{"formula": "HfTaNbWC₄", "sg": "Cm, no. 8", "xc": "r²SCAN", "smallest first-neighbour distance of tantalum [angstrom]": 2.215, "longest Ta bond length in the first coordination shell [angstrom]": 2.250}
{"formula": "Ti₂Ta₂Nb₂C₃", "sg": "C2/m, no. 12", "xc": "r²SCAN", "smallest first-neighbour distance of tantalum [angstrom]": 2.167, "longest Ta bond length in the first coordination shell [angstrom]": 2.182}
{"formula": "Ti2TaNbCo4Al4", "sg": "Cm", "xc": "r²SCAN", "smallest first-neighbour distance of tantalum [angstrom]": 2.625, "longest Ta bond length in the first coordination shell [angstrom]": 2.930}
{"formula": "TaPt₃Se₈", "sg": "C2/m, no. 12", "xc": "r²SCAN+D3(BJ)", "smallest first-neighbour distance of tantalum [angstrom]": 2.570, "longest Ta bond length in the first coordination shell [angstrom]": 2.608}
{"formula": "Ta₃SBr₇", "sg": "Cm, no. 8", "xc": "r²SCAN+D3(BJ)", "smallest first-neighbour distance of tantalum [angstrom]": 2.392, "longest Ta bond length in the first coordination shell [angstrom]": 2.844}